{"formula": "Al2Sr2GeO7", "sg": "#4", "xc": "r2SCAN meta-GGA", "remark": "signs depend on the cell's orientation", "piezoelectric stress coefficient (e14) [C/m²]": -0.02, "piezoelectric stress coefficient (e16) [C/m²]": 0.03, "piezoelectric stress coefficient (e21) [C/m²]": -0.03, "piezoelectric stress coefficient (e22) [C/m²]": -0.04, "piezoelectric stress coefficient (e23) [C/m²]": -0.09, "piezoelectric stress coefficient (e25) [C/m²]": 0.27}
{"formula": "Ba2MnTiSe6", "sg": "P-3m1", "xc": "r²SCAN+rVV10", "remark": "has imaginary modes", "most imaginary phonon frequency [cm-1]": -24}